## Ag3Sc3ZrS8 (R-3m)
r2SCAN + SOC results
undoped carriers of each sign (900 K): 5.3e+16 per cm³

## BaZnGe (P63/mmc)
r2SCAN + SOC results
remark: The undoped crystal's own electrons and holes change the coefficient by 10 μV/K or more up to 10²¹ per cm³ at 300 K, up to 10²¹ at 600 K and up to 10²¹ at 900 K, and the second set's often at heavier doping and lower temperature too. Those values, of which some even have their sign reversed, hang on the overlap, and on giving electrons and holes the same relaxation time. r2SCAN can close a real gap. HSE06 gives these bands no gap
undoped carriers of each sign (300 K): 4.9e+20 per cm³
undoped carriers of each sign (600 K): 5.3e+20 per cm³
undoped carriers of each sign (900 K): 6.1e+20 per cm³

## ZnGeAsP (R3m)
HSE06 + SOC results
undoped carriers of each sign (300 K): 1.7e+18 per cm³
undoped carriers of each sign (600 K): 7.1e+18 per cm³
undoped carriers of each sign (900 K): 1.7e+19 per cm³

## Ag2GeSeS2 (Cmc21)
HSE06 + SOC results
undoped carriers of each sign (900 K): 6.4e+15 per cm³

## SrSi2-type BaSi2
r2SCAN + SOC results
remark: The undoped crystal's own electrons and holes change the coefficient by 10 μV/K or more up to 10¹⁸ per cm³ at 300 K, up to 10²⁰ at 600 K and up to 10²⁰ at 900 K, and the second set's often at heavier doping and lower temperature too. Those values hang on the gap, and on giving electrons and holes the same relaxation time. r2SCAN usually makes a gap too narrow. HSE06 gives these bands a gap of 0.36 eV
undoped carriers of each sign (300 K): 1.4e+18 per cm³
undoped carriers of each sign (600 K): 2.5e+19 per cm³
undoped carriers of each sign (900 K): 9e+19 per cm³

## Cu2HgSnS4 (I-42m)
HSE06 + SOC results
undoped carriers of each sign (600 K): 1.9e+16 per cm³
undoped carriers of each sign (900 K): 4.1e+17 per cm³

## BiTeSe (C2/m)
r2SCAN + SOC results
remark: The undoped crystal's own electrons and holes change the coefficient by 10 μV/K or more up to 10¹⁹ per cm³ at 300 K, up to 10²⁰ at 600 K and up to 10²⁰ at 900 K, and the second set's often at heavier doping and lower temperature too. Those values, of which some even have their sign reversed, hang on the gap, and on giving electrons and holes the same relaxation time. r2SCAN usually makes a gap too narrow. HSE06 gives these bands a gap of 0.04 eV
undoped carriers of each sign (300 K): 2.2e+18 per cm³
undoped carriers of each sign (600 K): 2.1e+19 per cm³
undoped carriers of each sign (900 K): 6.7e+19 per cm³

## K3AuGe4 (Pmmn)
r2SCAN + SOC results
remark: The undoped crystal's own electrons and holes change the coefficient by 10 μV/K or more up to 10¹⁸ per cm³ at 900 K, and the second set's often at heavier doping and lower temperature too. Those values hang on the gap, and on giving electrons and holes the same relaxation time. r2SCAN usually makes a gap too narrow. HSE06 gives these bands a gap of 1.13 eV
undoped carriers of each sign (600 K): 2.6e+16 per cm³
undoped carriers of each sign (900 K): 8.5e+17 per cm³

## pyrite-type PtP2
r2SCAN + SOC results
undoped carriers of each sign (600 K): 4.1e+14 per cm³
undoped carriers of each sign (900 K): 7.3e+16 per cm³

## Sr2ZnSbP (P21/m)
r2SCAN + SOC results
remark: The undoped crystal's own electrons and holes change the coefficient by 10 μV/K or more up to 10¹⁸ per cm³ at 900 K, and the second set's often at heavier doping and lower temperature too. Those values hang on the gap, and on giving electrons and holes the same relaxation time. r2SCAN usually makes a gap too narrow. HSE06 gives these bands a gap of 0.97 eV
undoped carriers of each sign (600 K): 8.1e+16 per cm³
undoped carriers of each sign (900 K): 1.5e+18 per cm³

## LiMgAs (F-43m)
HSE06 + SOC results
undoped carriers of each sign (900 K): 8.3e+14 per cm³

## BaSb2 (P21/m)
HSE06 + SOC results
undoped carriers of each sign (300 K): 1.2e+19 per cm³
undoped carriers of each sign (600 K): 3.8e+19 per cm³
undoped carriers of each sign (900 K): 7.8e+19 per cm³

## Au2HfTe3 (C2/m)
HSE06 + SOC results
undoped carriers of each sign (600 K): 1.1e+17 per cm³
undoped carriers of each sign (900 K): 2.4e+18 per cm³

## Ca2SnTe3 (Immm)
HSE06 + SOC results
undoped carriers of each sign (900 K): 1.4e+16 per cm³

## layered LiRhO2
r2SCAN + SOC results
undoped carriers of each sign (900 K): 1.8e+16 per cm³

## DyPdSb (P63mc)
r2SCAN + SOC results
remark: The undoped crystal's own electrons and holes change the coefficient by 10 μV/K or more up to 10²⁰ per cm³ at 300 K, up to 10²⁰ at 600 K and up to 10²⁰ at 900 K, and the second set's often at heavier doping and lower temperature too. Those values, of which some even have their sign reversed, hang on the overlap, and on giving electrons and holes the same relaxation time. In the DFT code and without spin-orbit coupling, HSE06 gives these bands no gap
undoped carriers of each sign (300 K): 1.1e+20 per cm³
undoped carriers of each sign (600 K): 1.4e+20 per cm³
undoped carriers of each sign (900 K): 1.9e+20 per cm³